Within HSE06 with spin–orbit coupling, the Ga0.75Al0.25Sb/Ga0.9375Al0.0625Sb heterojunction, pseudomorphic on Ga0.75Al0.25Sb(110) is found to have a CBO (Ga0.9375Al0.0625Sb − Ga0.75Al0.25Sb) of -0.169 eV, a VBO (Ga0.75Al0.25Sb − Ga0.9375Al0.0625Sb) of -0.092 eV, a computed band gap of Ga0.75Al0.25Sb of 0.867 eV and a computed band gap of Ga0.9375Al0.0625Sb of 0.606 eV.

Within r²SCAN with HSE06 band edges, TaRh3 on GaP(001) (remark: this method failed its lab check) is found to have an n-SBH of 1.02 eV and a p-SBH of 1.21 eV.

trinickel silicide/silicon(100), with In segregated at the interface was studied in DFT-r2SCAN, where its areal energy density of the interface equals 0.81 J/m2.

When C (Fd-3m) is measured, the electronic permittivity is 5.5 (diamond). Within DFT-r2SCAN, C (carbon) (space group Fd-3m, No. 227) (remark: a coarse k-mesh leaves it low) is found to have a high-frequency dielectric constant of 5.8.

Within r²SCAN+rVV10, Ti6O(10-11) (P-31c) on top of scandium monosilicide (111) (Cmcm) is found to have a W_sep of 3.10 J/m2, a shortest nearest-neighbor distance across the interface of 2.41 Å and a contact potential across the interface of -0.51 eV.

Within r²SCAN+rVV10 with HSE06 band edges, P-3m1 HfS2(0001) on F-43m GaN(110) is found to have a VBO (HfS2 − GaN) of -0.59 eV and a CBO (HfS2 − GaN) of -1.75 eV.

Ta alloyed with K (T = 800 K) was studied in DFT-r2SCAN, where its ΔG_seg (bulk → GB) equals -1.885 eV, its E_seg at the most stable site equals -2.056 eV and its volume change per solute atom equals 9.411 Å^3.

Within r²SCAN+rVV10, molybdenum(111)/WSSe monolayer (S side down) is found to have an unrelaxed interfacial cleavage energy of 2.023 J/m2, an interlayer distance of 1.826 Å, a contact work function of 4.027 eV and a vacuum level with the sheet relative to that without it of 0.045 eV.

Within r²SCAN+rVV10, the rhenium(0001)/TaN-terminated ditantalum nitride (10−11) (ε-Fe2N structure) interface is found to have a W_sep of 3.59 J/m2, a work of adhesion (lesser of the work of separation and twice the metal surface energy) of 3.59 J/m2, a contact angle of 83 deg and an interfacial distance of 2.11 Å.

interfacial Na_i in Si0.5Ge0.5/Si(001) (2D concentration of 0.84×10¹⁴ atoms per cm²) was studied in DFT-r2SCAN (remark: the alloy is an ordered stand-in), where its E_seg (from bulk Si) equals -0.22 eV and its E_seg (relative to bulk Si0.5Ge0.5) equals 0.02 eV.

holmium/SiGe(100) was studied in DFT-r2SCAN, where its areal energy density of the interface equals -2.57 J/m2.

Within r²SCAN+rVV10, LaRu2(111) (Fd-3m) on top of HgCdTe2(001) (P-4m2) [zincblende (100)] (remark: this method failed a lab check: work of separation) is found to have a W_sep of 1.88 J/m2.

Within r²SCAN+rVV10, Pm-3m YPt3(100) on C2/c V2Se9(110) is found to have a shortest nearest-neighbor distance across the interface of 2.45 Å and an interfacial dipole energy of 0.31 eV.

Within r²SCAN+rVV10 with HSE06 band edges, HoTl(100) (Pm-3m) on thulium oxysulfide (01-11) (P-3m1) (remark: this method failed a lab check: a barrier's change between two metals on one substrate; 4f levels left out) is found to have an n-SBH of 0.85 eV and a p-SBH of 3.29 eV.

zinc germanium phosphide (110) (I-42d) covered by SiC2N4(110) (Pn-3m) was studied in r²SCAN+rVV10 with HSE06 band edges, where its VBO (SiC2N4 − ZnGeP2) equals -2.65 eV and its CBO (SiC2N4 − ZnGeP2) equals 1.05 eV.

pentamolybdenum trisilicide (110) (I4/mcm) on top of beryllium oxide (11-20) (P6_3mc) was studied in r²SCAN+rVV10, where its shortest nearest-neighbor distance across the interface equals 1.92 Å and its interfacial dipole energy equals 1.18 eV.